Simulation summary

When an O atom (bonded to 1 In and 3 Zn; 3.23 Å from the defect) at an O vacancy holding one H (charge -1; as H on metal; the missing O was bonded to 1 In and 3 Zn; nearest metals Zn at 1.9 Å, Zn at 2.1 Å, In at 2.3 Å, Zn at 2.4 Å and Zn at 2.8 Å) in amorphous oxide of In and Zn in the atomic ratio 1:2 is calculated with LAK on r2SCAN geometries (remark: such values missed their lab check; a learned potential made the glass; it may ionize in a larger cell; metals trap two of the electrons, and in HSE06 such forms are almost never as stable as charge +1), the ¹⁷O quadrupole coupling C_Q (eQV_zz/h) is -2.31 MHz. When an O atom (neighbours Ga at 1.82 Å (which has 4 O), Ga at 1.85 Å (3 O), Zn at 1.90 Å (4 O); 3.31 Å from the defect) at an O vacancy holding one H (charge 0; as H on metal; the missing O was bonded to 3 Ga; nearest metals Ga at 1.9 Å, Ga at 2.0 Å, Ga at 2.4 Å, Zn at 2.9 Å and Zn at 3.4 Å) in amorphous oxide of Ga and Zn in the atomic ratio 1:1 is calculated with r2SCAN meta-GGA (remark: not checked against measurements; a learned potential made the glass; it may ionize in a larger cell; this form is never the stable one in HSE06), the A_iso(¹⁷O) is -102 MHz, the principal value of A(¹⁷O) with the smallest magnitude is -96.0 MHz, the principal ¹⁷O HFCC (middle in magnitude) is -96.0 MHz and the ¹⁷O hyperfine coupling Azz (largest-magnitude principal value) is -115 MHz. When Ta interstitial migration in C1 Zr1 [Fm3̄m, #225] is calculated with optB86b-vdW on r2SCAN geometries (remark: not checked against measurements), the activation energy for migration in three dimensions is 1.61 eV and the highest saddle-point energy along the Ta diffusion path relative to bulk Ta is 10.15 eV. When random substitution of nickel by cobalt in Ni1 Si1 [Pnma, #62] (12.0 per 100 lattice sites, or 24% of the Ni sites) is calculated with GGA-PBEsol, the root mean square deviation (RMSD) of atomic positions from the lattice sites is 0.04 Å and the largest principal strain against the perfect crystal at equal volume, in any cell, uncertain by up to 2 points is 2.2 %. We ran r2SCAN+rVV10 on GaMe3 adsorbed on α-cristobalite SiO2(101) with 4.9 NH2 per nm² (coverage 0.61 per nm², intact) (remark: the surface is metastable, as it has a lower form) and found that its shortest interfacial Ga-N bond, adsorbate Ga to substrate N is 2.15 Å and its largest change in Ga–C bond distance upon adsorption is 0.034 Å. When an ordered monolayer of the carboxylic acid C7H6O2 (R-COOH → RCOO* + ½ H2, R = phenyl) on bare Nb(110) (4.34 molecules per nm², 2 per cell) is calculated with optB88-vdW on rev-vdW-DF2 geometries (remark: not checked against measurements; noisy by about 0.05 eV), the substrate work function before coating is 4.70 eV. When an additional boron atom in the amorphous Ru₄₆W₂₈N₂₆ matrix (relaxed from the largest voids, mean over sites) is calculated with r2SCAN meta-GGA (remark: a learned potential made the glass), the QB(B), relaxed site is 0.77 e, the volume assigned to boron at rest by Bader partitioning of the charge density is 5.8 Å3, the magnetic moment of B at rest is 0 μ_B and the nearest-neighbor distance of B in the relaxed structure is 1.55 Å. When a regular Si-N bond in the near-interface region of Si₃N₄ on the polar surfaces of Al₀.₂₅Ga₀.₇₅N (1.1 Å into the amorphous Si3N4 from interface 2, the N face, (000-1), of Al0.25Ga0.75N against Si3N4, total charge 0, reaction: Si-N + H2O → Si-OH + H-N) is calculated with RPBE (remark: one path at one site in one model; the bonds that change differ from those named; an end point may not be fully relaxed; may include a change elsewhere in the stack; more than one step, with one saddle converged; the path dips below its end; not checked against measurements), the Ea,rev is 1.56 eV.